According to DFT (PBEsol), AlCoNi in P3m1 has a D(E) averaged from about 0.2 eV below to about 0.2 eV above EF of 1.014 states/eV per atom, a spin polarization around the Fermi energy of -48.01 %, a Hill-averaged shear modulus GH of 75.65 GPa, a Hill-averaged Young's modulus of 196.4 GPa, a stiffness matrix element C11 of 263.4 GPa and a stiffness matrix element C12 of 119.1 GPa.
According to DFT (PBEsol), MgLa2FeS6 in R-3 has a D(E) averaged from about 0.2 eV below to about 0.2 eV above EF of 0.611 states/eV per atom, a spin polarization around the Fermi energy of -76.21 % and a largest single-site spin moment (m_max) of 1.514 μB.
At the r2SCAN-L level, CoSc2Ta in Imm2 ((010)-plane biaxial strain: +2%, cell clamped out of plane) shows a D(E) averaged from about 0.2 eV below to about 0.2 eV above EF of 0.844 states/eV per atom and a ⟨vF⟩ of 2.659 10⁵ m/s.
At the rev-vdW-DF2 level, As2Ba2F2IrRh in P-4m2 shows a D(E) averaged from about 0.2 eV below to about 0.2 eV above EF of 0.523 states/eV per atom.
At the WC level, delafossite CoO2Pt ([0001] axis strained by +3%, remaining dimensions unchanged) shows a D(E) averaged from about 0.2 eV below to about 0.2 eV above EF of 0.275 states/eV per atom and a ⟨vF⟩ of 4.551 10⁵ m/s.
According to DFT (PBEsol), CHfTi2 in Cmmm has a D(E) averaged from about 0.2 eV below to about 0.2 eV above EF of 0.798 states/eV per atom and a ⟨vF⟩ of 2.836 10⁵ m/s.
At the SOGGA level, Fe3Ir4 in I4/mmm shows a D(E) averaged from about 0.2 eV below to about 0.2 eV above EF of 1.131 states/eV per atom, a spin polarization around the Fermi energy of -8.04 % and a largest single-site spin moment (m_max) of 2.257 μB.
At the DFT (r2SCAN) level, PdV5 in C2/m (-1.5% (001) biaxial strain) shows a D(E) averaged from about 0.2 eV below to about 0.2 eV above EF of 0.819 states/eV per atom, an energy relative to the unstrained structure of 6.046 meV/atom and an average in-plane stress (tensile positive) of -4.960 GPa.
According to WC, HfV2C2 in Immm (on the lattice of TiV2C2) has a D(E) averaged from about 0.2 eV below to about 0.2 eV above EF of 0.366 states/eV per atom.
At the BEEF-vdW level, AsCu3S4 in P-43m ((111)-plane biaxial strain: +2%, cell clamped out of plane) shows a D(E) averaged from about 0.2 eV below to about 0.2 eV above EF of 0.484 states/eV per atom, an energy relative to the unstrained structure of 6.779 meV/atom and an average in-plane stress (tensile positive) of 2.792 GPa.
At the hybrid DFT (HSE06) level, Mo5Ni2 in C2/m (at 9 GPa) shows a D(E) averaged from about 0.2 eV below to about 0.2 eV above EF of 0.520 states/eV per atom.
According to DFT (PBEsol), FePb in P6/mmm (parallel spin alignment) has a D(E) averaged from about 0.2 eV below to about 0.2 eV above EF of 0.785 states/eV per atom, a spin polarization around the Fermi energy of -22.60 % and a largest single-site spin moment (m_max) of 2.267 μB.
At the optB88-vdW level, ZrNi4Zn2Ge in P4/mmm shows a D(E) averaged from about 0.2 eV below to about 0.2 eV above EF of 0.637 states/eV per atom.
At the v2-sregTM level, nickel trialuminide in Pmmm shows a D(E) averaged from about 0.2 eV below to about 0.2 eV above EF of 0.408 states/eV per atom and a ⟨vF⟩ of 7.186 10⁵ m/s.
At the DFT (PBEsol) level, Al4CuNiRh2 in Amm2 (at the lattice parameters of Co2NiCuAl4) shows a D(E) averaged from about 0.2 eV below to about 0.2 eV above EF of 0.359 states/eV per atom, a Hill-averaged shear modulus GH of 101.3 GPa, a Hill-averaged Young's modulus of 268.7 GPa, a Poisson's ratio from the Hill-averaged bulk and shear moduli of 0.326, a longitudinal sound speed in the polycrystalline material of 7.141 km/s and a S-wave velocity of the polycrystalline material of 3.629 km/s.
At the hybrid DFT (HSE06) level, Pb3Te4 in R-3m shows a D(E) averaged from about 0.2 eV below to about 0.2 eV above EF of 0.483 states/eV per atom.
At the r2SCAN+SOC level, Cd4SSb2 in I4/mmm (at the lattice parameters of Ca4Sb2S) shows a D(E) averaged from about 0.2 eV below to about 0.2 eV above EF of 0.446 states/eV per atom.
According to MS-B86bl, NiTi2 in I4/mcm has a D(E) averaged from about 0.2 eV below to about 0.2 eV above EF of 1.463 states/eV per atom.
According to DFT (PBEsol), Co7Pd in Imm2 has a D(E) averaged from about 0.2 eV below to about 0.2 eV above EF of 0.869 states/eV per atom, a spin polarization around the Fermi energy of -65.57 % and a largest single-site spin moment (m_max) of 1.709 μB.
At the MS-PBEl level, Al5Cu3IrNi in Cm shows a D(E) averaged from about 0.2 eV below to about 0.2 eV above EF of 0.306 states/eV per atom.
At the r2SCAN+rVV10 level, MoMnTe4 in P-3m1 shows a D(E) averaged from about 0.2 eV below to about 0.2 eV above EF of 0.424 states/eV per atom, a spin polarization around the Fermi energy of 54.54 % and a largest single-site spin moment (m_max) of 3.551 μB.
According to hybrid DFT (HSE06), V2Ir in I4/mmm has a D(E) averaged from about 0.2 eV below to about 0.2 eV above EF of 0.828 states/eV per atom and a ⟨vF⟩ of 4.332 10⁵ m/s.
At the HSE12s level, B4Nb3 in Immm (+2% (100) biaxial strain) (remark: doubtful: the k-mesh, or the interpolation on it, may be too coarse) shows a D(E) averaged from about 0.2 eV below to about 0.2 eV above EF of 0.269 states/eV per atom.
At the DFT-LDA level, tin carbide in Imm2 shows a D(E) averaged from about 0.2 eV below to about 0.2 eV above EF of 0.242 states/eV per atom.